Simulation summary

When SiCl3CH3* → SiCl2CH3* + Cl* on Mo(110) is calculated with RPBE//rev-vdW-DF2 (remark: the saddle is mainly another motion than the bond's breaking), the energy of the activated complex relative to the reactant in the gas phase is 0.78 eV.
We ran HSE06-D3(BJ)//r2SCAN+rVV10 on tetrakis(dimethylamido)hafnium adsorbed on a full inhibitor layer of ethanol (bound by EtOH + OH* → C2H5O* + H2O; 3.4 per nm²), less one molecule per cell, on amorphous MoO3 with 4.1 × 10¹⁴ OH/cm² (model of Mo native oxide) (1.46 nm² supercell) (remark: not checked against measurements; a structure isn't fully relaxed; one patch of a glass that a learned potential made) and found that its molecular E_ads, negative for exothermic adsorption is -2.26 eV.